Calculations on the recoil ejection of Ru from the surface of bare Ru(0001) slab (kick along the outward normal to the Ru atom, which has 9 Ru-Ru bonds to the surface and is outermost, 0.76 nm² cell at 0 K, one trajectory after a recoil of 8.643 eV) with r²SCAN molecular dynamics yield a height gained by the ruthenium atom after 137.6 fs of 3.58 Å, a height gained by the ruthenium atom after 173.6 fs of 4.05 Å and a height gained by the ruthenium atom after 215.6 fs of 4.53 Å.